Computed values

[PBEsol] palladium adatom on graphene (remark: the same calculation in r2SCAN+rVV10 missed its lab check on barriers): lowest-barrier direction's hop activation energy = 0.043 eV
[r2SCAN+rVV10] single Cu adatom on one layer of pseudomorphic Au on W(110) (remark: not checked against measurements; the added element's arrangement is assumed): lowest-barrier direction's hop activation energy = 0.348 eV, adatom–substrate atom exchange barrier = 0.651 eV
[PBEsol] single molybdenum adatom on Ta(110) whose surface layer is a quarter Ni (remark: not checked against measurements; the added element's arrangement is assumed): lowest-barrier direction's hop activation energy = 1.615 eV, adatom–substrate atom exchange barrier = 0.265 eV
[r2SCAN+rVV10] a single Au adatom on Ru(0001) (remark: this method missed its lab check on barriers; the program warned about an electronic state): lowest-barrier direction's hop activation energy = 0.111 eV